At the PET-MAD-S 1.6 (machine-learned potential) level, a neutral tin-on-germanium antisite (site 6 of 7) in SnGe7 (R3m) (in the tin-rich limit, using a cell of 32 atoms) shows a defect formation enthalpy ΔH_f of 0.2 eV.
According to r²SCAN+rVV10, the neutral platinum self-interstitial in PtNiSi2 (Pmc21) (32-atom host supercell, chemical potentials taken from the elemental phases) has a defect formation enthalpy ΔH_f of 0.5 eV.
At the r2SCAN level, the neutral silicon self-interstitial in GeSiCSn (P3m1) (32-atom host supercell, chemical potentials taken from the elemental phases) (remark: doubtful) shows a defect formation enthalpy ΔH_f of 4.7 eV.
At the PBEsol level, a neutral aluminum-on-gold antisite in Al2Au (I4/mcm) (in the gold-rich limit, using a cell of 24 atoms) shows a defect formation enthalpy ΔH_f of 1.0 eV.